Ga4Al2N3As3 [R3] by PBEsol => E_form -0.30 eV per atom
VNiGa₂ [No. 123] by LDA (remark: doubtful: it includes the strain energy of another functional's geometry) => E_form -0.33 eV per atom